{"formula": "C4H5N3O2", "sg": "P1", "case": "under an applied pressure of 3 GPa", "xc": "RS-DDH", "calculated smallest direct gap [eV]": 4.236}
{"formula": "Pt3PdS8", "sg": "R-3m", "xc": "BEEF-vdW", "volume [Å³ per atom]": 22}
{"formula": "BaSrMg2Si2", "sg": "P4mm", "case": "-1.2% axial strain in the [100] direction", "xc": "SCAN", "density of states within about 0.2 eV of the Fermi level [states/eV per atom]": 0.068}
{"formula": "MnFe14Si", "sg": "Cmmm", "case": "+0.75% axial strain in the [100] direction", "xc": "r2SCAN", "density of states within about 0.4 eV of the Fermi level [states/eV per atom]": 0.688, "spin polarisation near the Fermi level [%]": -7.12, "largest spin moment on one atom [μB]": 2.546}
{"formula": "SrZrTeO6", "sg": "P312", "xc": "r2SCAN", "onset of strong absorption (10 per μm) [eV]": 4.614, "reflectance at 589 nm [%]": 9.959, "refractive index at 589 nm": 1.922, "extinction coefficient at 589 nm": 0.000, "refractive index at 193 nm": 2.154, "extinction coefficient at 193 nm": 0.416}
{"formula": "CrZn3", "sg": "I4/mmm", "xc": "HSE06", "density of states within about 0.2 eV of the Fermi level [states/eV per atom]": 0.342, "spin polarisation near the Fermi level [%]": -9.71, "largest spin moment on one atom [μB]": 3.935}
{"formula": "EuRu2SiP", "sg": "I4mm", "xc": "PBEsol+SOC", "magnetic moment [μB per atom]": 1.3}
{"formula": "Ag5Li3", "sg": "P4/mmm", "case": "under an applied pressure of 9 GPa", "xc": "optB88-vdW", "calculated band gap [eV]": 0.0}
{"formula": "BaPtTeSe6", "sg": "P312", "xc": "HSE06", "calculated smallest direct gap [eV]": 0.549}
{"formula": "Hf8Co4SnSb3", "sg": "Cm", "xc": "PBEsol", "volume [Å³ per atom]": 19}
{"formula": "Mo3WS12", "sg": "Cm", "xc": "LDA", "electron effective mass [electron masses]": 0.96}
{"formula": "MgHfTiAg", "sg": "P4mm", "xc": "PET-MAD-S 1.6 (machine-learned potential)", "volume [Å³ per atom]": 19}
{"formula": "NaLi3PtO4", "sg": "Cm", "case": "Cm ordered phase, 58% dissimilar pairs", "xc": "WC", "density of states within about 0.4 eV of the Fermi level [states/eV per atom]": 0.728}
{"formula": "SrPdFeAl5", "sg": "Imm2", "xc": "PBEsol", "remark": "without LO-TO splitting", "highest zone-center phonon [cm⁻¹]": 433}
{"formula": "RuCo4Ni3", "sg": "Pmmm", "xc": "MACE-MPA-0 (machine-learned potential)", "bulk modulus [GPa]": 223}
{"formula": "HfTiRh6In4", "sg": "Amm2", "xc": "PET-MAD-S 1.6 (machine-learned potential)", "remark": "doubtful: it relaxed to a cell whose proportions differ from the given one's by over 8%", "volume [Å³ per atom]": 16}
{"formula": "VHf3S4Te4", "sg": "P3m1", "xc": "PBEsol+DMFT", "calculated band gap [eV]": 0.0}
{"formula": "ScGaO3", "sg": "P63/mmc", "xc": "LDA", "volume [Å³ per atom]": 11}
{"formula": "ScMn2Zn4", "sg": "I4/mmm", "xc": "r2SCAN", "remark": "not the ground state", "formation energy [eV per atom]": -0.2}
{"formula": "LiVPtZn", "sg": "F-43m", "xc": "TM", "formation energy [eV per atom]": -0.3}
{"formula": "Li3VO4", "sg": "P2/c", "xc": "SOGGA11", "hole mass (harmonic mean over directions) [m_e]": 1.524}
{"formula": "Pb2H6Zn", "sg": "P21/c", "xc": "rVV10", "bulk modulus [GPa]": 17}
{"formula": "KMnOSe", "sg": "P4/nmm", "xc": "r2SCAN", "remark": "not the ground state", "density of states within about 0.2 eV of the Fermi level [states/eV per atom]": 0.477, "spin polarisation near the Fermi level [%]": 98.30, "largest spin moment on one atom [μB]": 4.110}
{"formula": "HfCo2Ga", "sg": "Pm-3m", "xc": "r2SCAN", "calculated band gap [eV]": 0.0}
{"formula": "Cu3BiS4", "sg": "P-43m", "xc": "HSE06", "calculated band gap [eV]": 0.0}
{"formula": "Co2AgS4", "sg": "Fd-3m", "case": "under an applied pressure of 7.5 GPa", "xc": "HSE06", "calculated band gap [eV]": 0.0}
{"formula": "SnNi4S4", "sg": "I-42m", "xc": "PET-OMat-S (machine-learned potential)", "elastic constant C11 [GPa]": 116.6, "elastic constant C12 [GPa]": 72.55, "elastic constant C13 [GPa]": 79.12, "elastic constant C33 [GPa]": 149.7, "elastic constant C44 [GPa]": -92.84}
{"formula": "Ti6PtIn", "sg": "Pm-3", "case": "under an applied pressure of 1.5 GPa", "xc": "HSE06", "density of states within about 0.2 eV of the Fermi level [states/eV per atom]": 0.596}
{"formula": "FeMn3Ni3", "sg": "R3m", "case": "+1.6% uniaxial deformation along [0001], cell otherwise fixed", "xc": "v2-sregTM", "calculated band gap [eV]": 0.0}
{"formula": "Pt7Ni", "sg": "Fm-3m", "case": "-2% axial strain in the [111] direction", "xc": "optB86b-vdW", "magnetic moment [μB per atom]": 0.2}
{"formula": "YSc3Sb3Te", "sg": "Amm2", "xc": "r2SCAN", "volume [Å³ per atom]": 27}
{"formula": "Zr3TiCo4Ge4", "sg": "Pm", "case": "+2.4% axial strain in the [100] direction", "xc": "r2SCAN", "longest distance from Zr to its first shell of neighbours [Å]": 3.456, "mean transverse strain [%]": -0.598}